Compound & Space group & System & Functional & Remark & Result \\
\hline
K$_3$NaAg$_2$SbBi & Imm2 & - & DFT (LDA) & doubtful: it includes the strain energy of another functional's geometry & formation energy -0.30 eV per atom \\
Y$_6$CSb$_2$S$_3$ & C2/m & - & DFT-PBEsol & - & volume 23.2 Å³ per atom \\
Zr3Pt2NiSi3 & P3m1 & - & DFT (r2SCAN) & - & volume 18.1 Å³ per atom \\
Nb$_6$AgPd$_3$ & Amm2 & - & DFT-PBEsol & - & formation energy -0.17 eV per atom \\
MgGeIn$_2$O$_5$ & P3m1 & - & TASK & - & mean electron effective mass 0.32 electron masses \\
Si3Sb4 & P-43m & - & DFT-PBEsol & - & formation energy 0.21 eV per atom \\
Cd$_3$Sn$_2$SeTe$_4$ & R3m & - & PET-OMat-S (machine-learned potential) & without LO-TO splitting & highest zone-center phonon frequency 133 cm⁻¹ \\
Ta$_2$Re$_4$W & C2/m & - & HSE12s & - & theoretical band gap 0.00 eV \\
CaCoSn$_2$ & P4/nmm & under an applied pressure of 6 GPa & BEEF-vdW & - & volume 21.1 Å³ per atom \\
Al5P2Sb3 & Imm2 & - & SCAN & - & theoretical smallest direct gap 0.657 eV \\
BaIrGeO$_6$ & P312 & (0001) biaxial strain, ε = +2% & rSCAN & - & net magnetic moment 0.00 μB per atom \\
CdCr$_2$TiO$_6$ & R3 & - & hybrid DFT (HSE06) & - & theoretical band gap 3.77 eV \\